Computed values

At the HSE06 ΔSCF on r²SCAN+rVV10 geometries level, a surface O atom (bonded to 2 Zn, and to C of the adsorbate; 0.8 Å below the adsorbate-free surface's top heavy atom) beside intact adsorbed hexafluorobutadiene on clean amorphous InGaZnO4 surface (coverage 0.86 per nm²) (remark: its lab check passed, but had no case like this; one small patch, and a learned potential made the glass; a bond of the surface opens) shows a core-level O 1s binding energy (from the vacuum level of the adsorbate-free surface, calibrated to one measured line) of 538.47 eV and a core-level O 1s binding-energy shift (relative to the substrate's own line) of 2.43 eV.